{"compound": "vacuum-separated Hf0.5Zr0.5O2 (011) slab containing 8 cation layers and constructed from the monoclinic structure (space group P21/c)", "system": "clean slab, Hf planes alternating with Zr planes, in-plane lattice optimized, areas referred to the as-cut slab", "method": "LDA on r2SCAN+rVV10 geometries", "remark": "not checked against measurements", "E_surf (mean of both faces) [J/m^2]": 1.73, "excess energy over the monoclinic bulk crystal (space group P21/c) [meV per cation]": 508.5, "absolute electrostatic potential energy difference between the vacuum regions on either side of the slab [eV]": 0.01}
{"compound": "orthorhombic ZrSi2", "space_group": "Cmcm", "system": "(131) surface plane, outer planes as cut: Si/Zr/Si2/ZrSi at depths of 0.0/0.1/0.2/0.4 Å, axes: 3.7 × 14.8 × 3.7 Å", "method": "r2SCAN+rVV10//rev-vdW-DF2", "remark": "not checked against measurements", "E_surf [J/m^2]": 1.83}
{"compound": "a free-standing (100) film of 8 cation layers cut from non-polar orthorhombic (Pbcn) ZrO2", "system": "indexed on a 5.0 × 5.6 × 5.2 Å cell, bare", "method": "r2SCAN+rVV10", "remark": "not checked against measurements; the Pbcn crystal isn't quite a minimum; it may have no barrier to the lower form; only metastable", "E_surf (mean of both faces) [J/m^2]": 2.12, "excess energy over the monoclinic bulk crystal (space group P21/c) [meV per cation]": 622.8, "ΔE above the lowest-energy configuration found for the same film [meV per cation]": 115, "absolute electrostatic potential energy difference between the vacuum regions on either side of the slab [eV]": 0.00}
{"compound": "free-standing HfO2 slab (parent phase: polar orthorhombic Pca21, orientation: (110), cation layers: 8)", "system": "top and bottom surfaces each losing 3 O per 36 Å² cell and gaining 2 F per O lost, polar direction c", "method": "LDA on r2SCAN+rVV10 geometries", "remark": "not checked against measurements; it may have no barrier to the lower form; only metastable", "E_surf (mean of both faces, relative to the crystal and free HF and H2O at 0 K) [J/m^2]": -0.98, "relative energy ΔE with the bulk m-phase (P21/c) and isolated HF and H2O at 0 K as reference states [meV per cation]": -230.6, "substitution energy per O replaced with 2 F, relative to the clean slab, with HF as reactant and H2O as by-product (negative if exothermic) [eV]": -2.166, "absolute electrostatic potential energy difference between the vacuum regions on either side of the slab [eV]": 0.00}
{"compound": "a free-standing (10-10) film of 12 cation layers cut from α (corundum, R-3c) Al2O3", "system": "indexed on a 4.8 × 4.8 × 13.0 Å cell, with 6 HF taken up on each face per 62 Å² cell", "method": "PBEsol on r2SCAN+rVV10 geometries", "remark": "not checked against measurements", "E_surf (mean of both faces, relative to the crystal and free HF at 0 K) [J/m^2]": -1.02, "E − E(bulk R-3c corundum + free HF) at 0 K [meV per cation]": -162.9, "ΔE per adsorbed HF with respect to the clean film (negative when adsorption is favored) [eV]": -2.122}
{"compound": "free-standing brookite TiO2(010) slab with 7 cation layers", "system": "pristine surface, indexed using lattice parameters 9.2, 5.4 and 5.1 Å", "method": "r2SCAN on r2SCAN+rVV10 geometries", "remark": "not checked against measurements", "E_surf (mean of both faces) [J/m^2]": 1.06, "absolute electrostatic potential energy difference between the vacuum regions on either side of the slab [eV]": 0.01}
{"compound": "cubic RuSi", "space_group": "Pm-3m", "system": "(100) surface plane, outer planes as cut: Si/Ru/Si/Ru at depths of 0.0/1.5/2.9/4.4 Å", "method": "RPBE//rev-vdW-DF2", "remark": "not checked against measurements", "E_surf (at mid-range chemical potentials) [J/m^2]": 2.72}
{"compound": "tetragonal Pt2Si", "space_group": "I4/mmm", "system": "(101) surface plane, outer planes as cut: Si/Pt/Pt/Si at depths of 0.0/0.8/2.5/3.3 Å, axes: 4.0 × 4.0 × 6.0 Å", "method": "RPBE//rev-vdW-DF2", "remark": "not checked against measurements", "E_surf (at mid-range chemical potentials) [J/m^2]": 1.54}